Within r2SCAN on r2SCAN+rVV10 geometries, Hf-site Y at the (011) head-to-tail 90° domain boundary in ferroelectric Pca21 HfO2 (twin operation (a,c,b) swapping the b and c axes, q = -1, defect position (0, 0, 0) in the non-polar parent cell, wall area per defect 74 Å²) (remark: not checked against measurements; the periodic cell distorts the wall's potential step; uncorrected for its images' field, which can attract the wall) is found to have a defect-to-DW binding energy (positive means attraction) of 0.028 eV and an absolute domain-to-domain energy difference of the defect of 0.001 eV.
the Ge(001)/SiO2 interface structure (interface (1)) was studied in HISS (remark: one small model of the interface; the same calculation in HSE06 missed its lab check), where its valence band offset, E_VBM(Ge) − E_VBM(a-SiO2) equals 3.91 eV and its conduction band edge offset between Ge and amorphous SiO2 (positive when the Ge edge is lower) equals 3.70 eV.
gas-phase bond cleavage in HfF3⁻ yielding HfF2 + F⁻ was studied in ωB97M-V//ωB97X-D3(BJ) (remark: not checked against measurements; the spin-orbit correction may lower a closed shell slightly too much), where its E_diss at 0 K equals 4.48 eV.
Within r2SCAN-D4/SMD//B3LYP-D4, the reaction SiH2(OH)-SiH(SiH3)2 + HF (Si-Si cleavage, aqueous, Si cluster model) (1 M etchant, 3 more waters treated explicitly, associative channel) (remark: this method missed its lab check) is found to have a ΔG_RC relative to isolated reactants (T = 25 °C) of 17.4 kJ/mol, a G(TS1) − G(separated reactants) for Si–F bond formation with H transfer at 25 °C of 52.3 kJ/mol, a Gibbs energy change from the separated reactants to the first intermediate (adduct) at 25 °C of 42.5 kJ/mol, a free energy of the second transition state (Si–Si bond breaking) with respect to the isolated reactants at 25 °C of 67.9 kJ/mol, a ΔG of the second intermediate vs. separated reactants (bond broken, new group bound to the center, 25 °C) of 46.8 kJ/mol and a ΔG(TS3, 3 H transfers) vs. separated reactants at 25 °C of 44.0 kJ/mol.